Simulation summary

monoclinic ordered Sr₀.₅Ba₀.₅O₂ (C2/m) was studied in AM05, where its conduction-band effective mass equals 0.57 m_e.
monoclinic BaSCl (C2/m) was studied in DFT (PBEsol), where its conduction-band effective mass equals 0.83 m_e.
hexagonal CaPtO₃ (P6₃22) was studied in TASK (remark: doubtful), where its conduction-band effective mass equals 2.21 m_e.
Within r²SCAN+rVV10, CsLuCl2Br2 (R3m) (remark: doubtful) is found to have a conduction-band effective mass of 1.76 m_e.
orthorhombic red lead (Pbam) (+1% biaxial strain in the (001) plane) was studied in r²SCAN+rVV10, where its conduction-band effective mass equals 0.53 m_e.
alpha-quartz SiO2 (P3221) (+4.5% shear strain between [0001] and [11-20]) was studied in vdW-DF-C09, where its conduction-band effective mass equals 1.46 m_e. Measurements on SiO2 (amorphous) find an electron mass of 0.5 m_e (film, tunnelling effective mass, thermally grown thin oxide, Fowler-Nordheim tunnelling).
tetragonal Al₄SnGeTe₂ (I-4) (+2.4% uniaxial strain along [110], other dimensions held) was studied in r2SCAN meta-GGA, where its conduction-band effective mass equals 0.20 m_e.
Within HSE06 hybrid DFT, trigonal InGa₃Al₄N₈ (P3m1) (+2.25% uniaxial strain along [0001]) is found to have a conduction-band effective mass of 0.35 m_e.